Computed values

Calculations on an aluminum vacancy defect (Vac_Al) in theta-Al₂O₃ (charge -1, spin 1, on the Al site with 4 O at a mean 1.77 Å, about C2h symmetry, nucleus: Al with 4 O at 1.75 to 1.80 Å, 3.12 Å from the atom with the most spin, mean of 4 alike) with DD-PBE0 on HSE06 geometries (remark: the isotropic part lacks core polarization) yield an isotropic ²⁷Al hyperfine coupling a of -0.53 MHz and an axial ²⁷Al hyperfine coupling b (A∥ = a + 2b) of 0.29 MHz.